Simulation summary

Compound	Space group	Method	Result
carbon dioxide	P4$_2$/mnm, no. 136	r²SCAN+rVV10	enthalpy of formation -1.4 eV atom⁻¹
(0001) W$_2$As$_3$TeSe$_3$ surface	P312, no. 149	r²SCAN+rVV10	surface energy σ 0.1 J/m2